Computed values

revPBE gives W2Ga2BC (space group Amm2) a DOS near EF (about ±0.2 eV) of 0.441 states/eV per atom.
GGA-PBEsol gives NbTi3Si2Ge2 (space group Pmmm) (-2% uniaxial strain along [001]) a DOS near EF (about ±0.2 eV) of 0.598 states/eV per atom, an energy relative to the unstrained structure of 2.485 meV atom⁻¹ and a uniaxial stress σ (positive in tension) of -2.653 GPa.
GGA-PBEsol gives TiMoRu6 (space group P-6m2) (-1.6% biaxial strain in the (11-20) plane) a DOS near EF (about ±0.2 eV) of 1.172 states/eV per atom, an energy relative to the unstrained structure of 10.95 meV atom⁻¹ and a half-trace of the in-plane stress tensor (compression negative) of -7.830 GPa.
GGA-PBEsol predicts that CrW (space group Cmmm) has a DOS near EF (about ±0.2 eV) of 0.695 states/eV per atom and a mean carrier speed at the Fermi energy of 5.204 10⁵ m/s.
r²SCAN+rVV10 gives delta′-niobium(III) nitride a DOS near EF (about ±0.2 eV) of 0.173 states/eV per atom and a mean carrier speed at the Fermi energy of 4.873 10⁵ m/s.
DFT-LDA gives delta2-molybdenum mononitride (+2% uniaxial strain along [1-100]) a DOS near EF (about ±0.2 eV) of 0.461 states/eV per atom, a mean carrier speed at the Fermi energy of 6.950 10⁵ m/s, an energy relative to the unstrained structure of 5.758 meV atom⁻¹ and a uniaxial stress σ (positive in tension) of 10.09 GPa.
GGA-PBEsol predicts that hcp Y (space group P63/mmc) (at 6 GPa) has a DOS near EF (about ±0.2 eV) of 1.785 states/eV per atom.
r²SCAN+rVV10 predicts that Sr2SbVO6 (space group P4/mmm) has a DOS near EF (about ±0.2 eV) of 0.235 states/eV per atom, a spin polarisation near the Fermi level of 81.65 % and a maximum spin magnetic moment on a single atom of 1.579 μB.
WC predicts that NbTaCSi (space group R3m) (at 10 GPa) has a DOS near EF (about ±0.2 eV) of 0.649 states/eV per atom and a mean carrier speed at the Fermi energy of 4.996 10⁵ m/s.
WC predicts that cubic tantalum(IV) carbide has a DOS near EF (about ±0.2 eV) of 0.313 states/eV per atom and a mean carrier speed at the Fermi energy of 9.661 10⁵ m/s.
GGA-PBE predicts that Ta2PbSiGe4 (space group P-42m) (+1% biaxial strain in the (001) plane) has a DOS near EF (about ±0.2 eV) of 0.682 states/eV per atom, an energy relative to the unstrained structure of 0.682 meV atom⁻¹ and a half-trace of the in-plane stress tensor (compression negative) of 0.399 GPa.
GGA-PBE gives a two-dimensional structure of Zr2HfSnTe8 (-0.8% biaxial strain in its plane) (remark: doubtful) a DOS near EF (about ±0.2 eV) of 0.307 states/eV per atom.
DFT-LDA predicts that RuNi3Ge4 (space group Pm) has a DOS near EF (about ±0.2 eV) of 0.291 states/eV per atom.
GGA-PBEsol predicts that GeSb2Se4 (space group R-3m) (+1.5% biaxial strain in the (0001) plane) has a DOS near EF (about ±0.2 eV) of 0.313 states/eV per atom, an energy relative to the unstrained structure of 0.413 meV atom⁻¹ and a half-trace of the in-plane stress tensor (compression negative) of 0.316 GPa.
GGA-PBEsol predicts that WMoN2 (space group Pmm2) (remark: doubtful: the average over energy may be far from the value at the Fermi level itself, and can even change the other way) has a DOS near EF (about ±0.2 eV) of 0.509 states/eV per atom.
LAK predicts that Mo2Co2NiSi4 (space group P3m1) has a DOS near EF (about ±0.2 eV) of 0.494 states/eV per atom.
GGA-PBE predicts that PtPb (space group P6_3/mmc) has a DOS near EF (about ±0.2 eV) of 0.523 states/eV per atom and a mean carrier speed at the Fermi energy of 7.458 10⁵ m/s.
GGA-PBE gives La2RuAlO6 (space group P4/mmm) a DOS near EF (about ±0.2 eV) of 0.283 states/eV per atom and a spin polarisation near the Fermi level of -26.35 %.
GGA-PBE gives infinite-layer CaFeO2 (space group P4/mmm) a DOS near EF (about ±0.2 eV) of 0.435 states/eV per atom, a mean carrier speed at the Fermi energy of 3.619 10⁵ m/s, a spin polarisation near the Fermi level of -63.66 % and a maximum spin magnetic moment on a single atom of 2.705 μB.
LDA (VWN) predicts that CoNiSi2 (space group P4mm) has a DOS near EF (about ±0.2 eV) of 0.459 states/eV per atom and a mean carrier speed at the Fermi energy of 3.422 10⁵ m/s.
GGA-PBE predicts that WGeSi (space group Cmcm) (remark: doubtful) has a DOS near EF (about ±0.2 eV) of 0.173 states/eV per atom.
GGA-PBEsol predicts that Sr2TiVO6 (space group P4/mmm) has a DOS near EF (about ±0.2 eV) of 0.257 states/eV per atom, a spin polarisation near the Fermi level of 34.73 % and a maximum spin magnetic moment on a single atom of 0.398 μB.
WC predicts that Ag2Cu3InSn2 (space group Pm) has a DOS near EF (about ±0.2 eV) of 0.330 states/eV per atom.
GGA-PBE predicts that In2CuSn (space group Fm-3m) (remark: doubtful) has a DOS near EF (about ±0.2 eV) of 0.545 states/eV per atom and a mean carrier speed at the Fermi energy of 8.027 10⁵ m/s.